Simulation summary

With GGA-PBEsol, we obtain for the monoclinic tungsten diphosphide (010) surface (9.4 Å slab) a specific surface energy of 2.06 J/m². Calculations on BaMgCu [P4/nmm] with HSE (remark: doubtful: it includes the strain energy of another functional's geometry) yield an E_f of -0.04 eV/atom. Calculations on a sulfur substitutional on selenium in HgAl₂SeTe₃ [P1] (on 1 of 5 sublattice sites) with TM (remark: doubtful: it includes the strain energy of another functional's geometry) yield an energy of substitution of -0.28 eV. With r²SCAN, we obtain for the IrNiCuAl (110) surface [F4̄3m] (4.1 Å slab) an average nearest-neighbor distance of 2.467 angstrom, a film thickness (nucleus to nucleus) of 2.376 angstrom and a shortest nearest-neighbor distance of 2.435 angstrom. Calculations on the (11-20) surface of PbMn2Cl6 [P-31m] (9.7 Å film) with HSE yield a specific surface energy of 0.19 J/m². With rMS-RPBEl, we obtain for Nb9Bi2S16 [C2/m] (far pair) (remark: doubtful: it includes the strain energy of another functional's geometry) a pair binding energy (negative = bound) of 0.248 eV. With HSE, we obtain for neutral silver on the zirconium site in ScZrIrAg [F4̄3m] (32-atom cell, chemical potentials of the pure elements) (remark: doubtful: it includes the strain energy of another functional's geometry) a defect formation enthalpy ΔHf of 0.63 eV. Calculations on the neutral selenium vacancy in Sn₄S₃SeTe₄ [Cm] (48-atom cell, chemical potentials of the pure elements) with HSE (remark: doubtful: it includes the strain energy of another functional's geometry) yield a defect formation enthalpy ΔHf of 0.82 eV. Calculations on the neutral ruthenium vacancy in cubic ruthenium diselenide (supercell of 24 atoms, under selenium-rich conditions) with LAK (remark: doubtful: it includes the strain energy of another functional's geometry) yield a defect formation enthalpy ΔHf of 1.49 eV. Calculations on a hafnium substitutional on niobium (site 1 of 2) in NbIr [Pmma] (on 1 of 12 sublattice sites) with r2SCAN+SOC yield an electronic density of states near the Fermi level (within about 0.4 eV) of 0.854 states/eV per atom. With r²SCAN, we obtain for a silicon substitutional on carbon in MgHf₂C [R3̄m] (on 1 of 13 sublattice sites) an electronic density of states near the Fermi level (within about 0.4 eV) of 0.431 states/eV per atom. With r²SCAN, we obtain for a niobium substitutional on ruthenium (site 1 of 2) in 9R-barium ruthenate (on 1 of 6 sublattice sites) an electronic density of states near the Fermi level (within about 0.4 eV) of 0.514 states/eV per atom.